DFT results

Q: What does r2SCAN on r2SCAN+rVV10 geometries give for an F atom (bonded to Mo, and to Ir of the surface; one of 3 alike) of intact adsorbed MoF6 on bare Ir(111) (coverage 0.98 per nm²) (remark: partly dissociated, with a bond stretched by over 18%)?
A: The Q$_{Bader}$ of F (ground state) is -0.63 e, the F Bader charge (core-hole state, incl. hole charge) is -0.02 e, the gain in QTAIM electron population of the adsorbate due to the core hole (exaggerates the charge transfer) is 0.58 and the max–min spread in initial-state F 1s chemical shifts among like atoms is 0.35 eV.

Q: What does PBE0-D3(BJ)/SMD//B3LYP-D4 give for the Y-O bond-breaking step in wet etching of Y$_2$O$_3$ (modeled by the Y(OH)$_2$(H$_2$O)-OY(OH)$_2$(H$_2$O) cluster) by liquid water (hydrolyzed in pure water, 3 more waters included explicitly) (remark: this method missed its lab check; in ωB97M-V/SMD it lies below a neighboring minimum, so is no barrier from that side; includes the metal's uptake of water; the metal may hold too few waters; forms with a further bridge, which can be much lower, were left out)?
A: The free energy barrier to Y–O bond breaking measured from the isolated reactants at 25 °C is -10.9 kJ/mol.

Task: estimate the PBE0-D3(BJ) result for the gas-phase reaction Hf(OMe)4 → HfH(OMe)3 + HCHO (remark: not checked against measurements).
Answer: ΔH_298K for the reaction 252.3 kJ/mol and entropy change of the reaction at 298 K and 1 bar 158 J/(mol K)

Q: What does RPBE//r2SCAN+rVV10 give for the reaction Ta(NMe2)5 → C10H29N5Ta* + H* (by C-H scission, with the H going to the surface's N; Ta(NMe2)5 = pentakis(dimethylamido)tantalum) on pristine (100) surface of TiN (surface cell area 1.16 nm²) (remark: not checked against measurements)?
A: The final-state energy with products adsorbed, relative to reactants at infinite separation is 3.17 eV.

Q: What does r2SCAN+rVV10//rev-vdW-DF2 give for the reaction Ti(CH3CH(CH3)O)2* → Ti(CH3CH(CH3)O)* + CH3CH(CH3)O* on Al-terminated γ-TiAl(110) (remark: the same calculation in rev-vdW-DF2 missed its lab check; the energy of spin polarization is rev-vdW-DF2's; the slab's lower magnetic state isn't used)?
A: The forward activation barrier from the adsorbed reactant is 1.44 eV.

Q: What does LDA give for Mg-Sn codoped zincblende AlN with 12.5% and 12.5% of the cations replaced, respectively (zero external stress, random alloy modelled by one Al$_{36}$Mg$_6$Sn$_6$N$_{48}$ SQS) (remark: not checked against measurements)?
A: The a-axis lattice constant is 4.446 angstrom.

Task: estimate the r2SCAN+rVV10 result for Rh_4 cluster on the clean ZrN(100) surface (most favorable stacked or standing-up configuration).
Answer: minimum Rh-Rh interatomic distance in the cluster 2.47 angstrom, closest contact with a surface N atom 1.98 angstrom, cluster net charge from Bader analysis -2.06 e, sum of the Hirshfeld spin moments of the cluster atoms 0.0 μB and binding energy of the cluster to the surface, relative to the free cluster in the same frozen geometry (positive if bound) 11.85 eV

Q: What does RPBE//rev-vdW-DF2 give for CH$_2$CO* → CH$_2$C* + O* on Co(0001) (remark: not checked against measurements)?
A: The reaction energy relative to isolated adsorbed species, without coadsorbate interactions is -0.64 eV.

Q: What does scalar-relativistic MP2 give for the cadmium–tellurium neutral-atom pair in isolation (lowest electronic state found, unrestricted calculation) (remark: less sure, as one determinant describes the pair poorly; unlike r2SCAN's)?
A: The net number of unpaired spins at a separation of 0.9 Å is 2.

Task: estimate the rev-vdW-DF2//r2SCAN+rVV10 result for the reaction EtOH → OEt* + H* (by O-H scission; EtOH = ethanol) on amorphous MoO3 with 4.1 OH per nm² (a model of molybdenum's native oxide) (1.46 nm² cell) (remark: r2SCAN+rVV10 missed its lab check on barriers; a lower path may exist; one patch of a glass that a learned potential made).
Answer: E$_a$ from the adsorbed state 1.17 eV and transition-state level, with the zero of energy at the separated reactants 0.07 eV

Task: estimate the PBEsol result for polar o-ZrO$_2$ with 6.25% of the cations replaced by La and 1.56% of the O sites left vacant as compensation (no applied stress, one quasirandom Zr$_{30}$La$_2$O$_{63}$ supercell, single-domain homogeneous reversal, Pbcm-mediated, O crossing from one side of the cation planes to the other) (remark: not checked against measurements).
Answer: transition-state energy for polarization switching, relative to the initial polar state 126.4 meV per formula unit, energy of the switched state referenced to the as-built state, dopants staying on the same sites 4.7 meV per formula unit and c-axis spontaneous polarization, half the polarization change on switching 65.7 μC cm⁻²

Q: What does DD-PBE0 on HSE06 geometries give for the $\mathrm{Ge_{Si}}$-$\mathrm{Co_{i}}$ associate in silicon-I (charge +1, spin 1, about C2v symmetry, nucleus: Ge with 4 Si at 2.39 to 2.43 Å and 1 Co at 2.77 Å, part of the defect, 2.77 Å from the atom with the most spin)?
A: The N↑ − N↓ in the atom's Voronoi cell is 0.000 electrons.